Formula & Space group & Theory & CBM effective mass [m0] \\
\hline
CsTlO$_{2}$ & R-3m, No. 166 & r2SCAN meta-GGA & 0.32 \\
Cs$_{4}$H$_{4}$SeS$_{3}$ & Cm, No. 8 & DFT (PBEsol) & 0.38 \\